First-principles data

PBEsol gives tetragonal C2 Cr2 Ti1 W1 in P4mm (-0.75% axial strain in the [110] direction) a calculated energy gap of 0.00 eV.

SevenNet-l3i5 (machine-learned potential) gives Ge3ZrO8 in Cmmm an E_f of -1.54 eV atom⁻¹.

SevenNet-l3i5 (machine-learned potential) predicts that Li2VNbO6 in P4/m has a G_Hill of 85.88 GPa, an isotropic Young's modulus in the Voigt–Reuss–Hill (VRH) scheme of 214.3 GPa, an elastic constant C11 of 216.6 GPa, an elastic constant C12 of 102.2 GPa, an elastic constant C13 of 61.77 GPa and an elastic constant C33 of 419.3 GPa.

PBE gives monoclinic Ag4 Cu1 Ni1 Sn2 in Pm a cell parameter a of 5.247 Å, a b of 4.609 Å, a c of 5.828 Å, a ρ of 9.334 g/cm^3, a nearest-neighbor distance averaged over all atoms of 2.754 Å and an interaxial angle β in the conventional cell of 92.87 deg.

r²SCAN predicts that rhombohedral Co1 Fe1 Si4 in R-3m has an E_f of -0.24 eV atom⁻¹.

r²SCAN gives monoclinic Mo1 O12 W3 in Cm (uniaxial [100] strain of +2.4%, laterally clamped) a calculated energy gap of 1.71 eV.

PBEsol predicts that orthorhombic Ge1 Hf2 O8 Ti1 in Pmm2 has an E_f of -2.82 eV atom⁻¹.

Measurements on Ga2Te3 (defect zincblende, F-43m) find a band gap of 1.35 eV. LDA gives monoclinic gallium(III) telluride in Cc a calculated energy gap of 0.46 eV.

HSE06@PBE predicts that tetragonal Cs1 Hf2 In1 O6 in P4/mmm has a calculated minimum direct band gap of 1.677 eV.

PBE gives tetragonal Cd2 Pt1 Zn1 in P4/mmm (-1.2% equibiaxial strain in (001)) a calculated energy gap of 0.00 eV.

optB88-vdW gives monoclinic Mo2 O12 Te1 W1 in Cm (-0.5% equibiaxial strain in (001)) a cell volume per atom of 14.3 Å³/atom.

HSEsol gives KBiPb2O6 in I-42m a calculated minimum direct band gap of 1.713 eV.

r²SCAN predicts that tetragonal Ba2 O6 Sn1 Ti1 in P4/mmm has a cell parameter a of 4.074 Å, a c of 8.114 Å, a ρ of 6.624 g/cm^3, a nearest-neighbor distance averaged over all atoms of 2.172 Å, a shortest bond length from O to its first coordination sphere of 1.956 Å and a longest O–neighbour distance in the first coordination sphere of 2.101 Å.

PBE predicts that rhombohedral Al2 In3 P5 in R3m has an E_f of -0.36 eV atom⁻¹.

rev-vdW-DF2 gives rhombohedral I1 N2 O1 in R-3m an E_f of 1.56 eV atom⁻¹.

SevenNet-l3i5 (machine-learned potential) gives In2PdSn in P3m1 a cell volume per atom of 24.1 Å³/atom.